Calculated properties

Task: estimate the ωB97X-D3(BJ) result for the vapor-phase ligand metathesis of TaH<sub>3</sub>I<sub>2</sub> with BH<sub>3</sub> giving TaH<sub>4</sub>I and BH<sub>2</sub>I.
Answer: new Ta–H bond length in the first product 1.75 Å, MBO(Ta–H) for the new bond in the first product 0.97, Hirshfeld partial charge on the Ta atom of the first product 0.52 e, B-I bond length in the second product (bond formed by the reaction) 2.10 Å, MBO of the newly formed B–I bond in product 2 1.36 and q(B) (Hirshfeld, second product) 0.12 e

Q: What does ωB97X-D3(BJ) give for the transition state of the gas-phase protolysis TaH2Cp2I + HI → TaHCp2I2 + H2 (singlet path)?
A: The length of the Ta-H bond being cleaved is 2.82 Å, the MBO(Ta–H) for the breaking bond is 0.11, the length of the H-I bond being cleaved is 2.70 Å, the MBO(H–I) for the breaking bond is 0.07, the Ta-I distance (forming bond) is 4.50 Å and the Mayer bond order between the bond-forming Ta and I atoms is 0.07.